Computed values

1. BaLaMg6 in Amm2: r2SCAN meta-GGA electron occupation of the 5p subshell per barium atom 6.0, Ba 5p-band center vs. E_F (occupied states) -13.69 eV, electron occupation of the 5d subshell per lanthanum atom 3.2, La 5d-band center vs. E_F (occupied states) -0.97 eV, electron occupation of the 4f subshell per lanthanum atom 0.1, La 4f-band center vs. E_F (occupied states) -0.60 eV
2. Th2Rh6B in Fm-3m: r2SCAN meta-GGA electron occupation of the 6d subshell per thorium atom 2.7, Th 6d-band center vs. E_F (occupied states) -3.00 eV, electron occupation of the 5f subshell per thorium atom 0.7, Th 5f-band center vs. E_F (occupied states) -2.18 eV, electron occupation of the 4d subshell per rhodium atom 8.2, Rh 4d-band center vs. E_F (occupied states) -2.50 eV
3. AuSbSe in Cm: r2SCAN+rVV10 electron occupation of the 5d subshell per gold atom 9.5, Au 5d-band center vs. E_F (occupied states) -5.00 eV, electron occupation of the 5s subshell per antimony atom 1.9, Sb 5s-band center vs. E_F (occupied states) -9.27 eV, electron occupation of the 5p subshell per antimony atom 3.0, Sb 5p-band center vs. E_F (occupied states) -3.71 eV
4. La2Pd3Al4Ge in P-4m2: r2SCAN meta-GGA electron occupation of the 3p subshell per aluminum atom 2.0, Al 3p-band center vs. E_F (occupied states) -2.76 eV, electron occupation of the 4s subshell per germanium atom 1.3, Ge 4s-band center vs. E_F (occupied states) -8.89 eV, electron occupation of the 4p subshell per germanium atom 2.9, Ge 4p-band center vs. E_F (occupied states) -3.55 eV